crystal & space group & system & theory & remark & quadrupole coupling eQVzz/h of ⁵⁵Mn [MHz] \\
\hline
wurtzite GaN & P63mc & Mn on Ga's site next to a vacancy of Ga, charge 0, spin 5/2, about Cs symmetry, nucleus: Mn with 4 N at 1.72 to 1.98 Å, part of the defect and with the most spin & DD-PBE0 on HSE06 geometries & not checked against measurements; may be spin-contaminated & 71.2 \\